DFT results

[DFT-PBE] YInSe2Cl2, sheet, on the lattice of YInTe2Cl2: electron band mass = 0.51 m_e
[RPBE] ordered Hf₀.₅Ti₀.₅SiO₄ (space group Immm): electron band mass = 0.79 m_e
[DFT-r2SCAN] TaVO₅ (space group Cmcm) (remark: doubtful): electron band mass = 0.59 m_e
[LAK] Sc₃Al₂InN₆ (space group P1), P1 order: electron band mass = 0.55 m_e
[DFT-PBEsol] ordered In₀.₂Ga₀.₆Al₀.₂P (space group R3m), +2.25% biaxial strain in the (0001) plane, other dimensions held: electron band mass = 0.14 m_e
[DFT-PBEsol] rutile HfO₂, +0.8% biaxial strain in the (001) plane: electron band mass = 0.71 m_e
[DFT-PBE] Ba2BiTaO6 (space group Pmm2): electron band mass = 1.09 m_e
[PW91] ordered Mg₀.₅Zn₀.₅SiAs₂ (space group I-4), -3.6% uniaxial strain along [110] (remark: doubtful): electron band mass = 0.18 m_e
[SCAN] Ba2TiSnO6 (space group P4/mmm): electron band mass = 0.39 m_e
[DFT-PBE] Bi₃AsSe₆, freestanding sheet, +4.8% uniaxial strain along a shortest lattice vector, other dimensions held: electron band mass = 0.12 m_e
[DFT-PBE] ordered Si₀.₅Ge₀.₅ (space group R3m) (remark: doubtful): electron band mass = 0.26 m_e
[DFT-PBE] Sc₅InN₆ (space group P2/m), +2% uniaxial strain along [010], other dimensions held: electron band mass = 0.30 m_e